First-principles data

Formula, System, Theory, Work function φ [eV]
PtNb2S6, "neutral Nb vacancy in a sheet, 27-atom cell", MS-B86bl, 4.96
BaAu3Ge, "(100) film, about 12 Å thick (on the ordered crystal's own axes), with Ag for the outermost Au", vdW-DF2, 3.99